Computed values

With DFT (r2SCAN), we obtain for PrCu4Al8 [I4/mmm, No. 139] a bulk modulus of 111 GPa.

With DFT (r2SCAN), we obtain for CaCuN [P4<sub>2</sub>/mmc] a bulk modulus of 103 GPa.